DFT results

When AgMnP in No. 189 is calculated with GGA-PBEsol, the average DOS within approximately ±0.2 eV of the Fermi level is 0.827 states/eV per atom, the electron spin polarization in an energy window around EF is -41.97 % and the highest spin moment of any atom is 3.441 Bohr magnetons.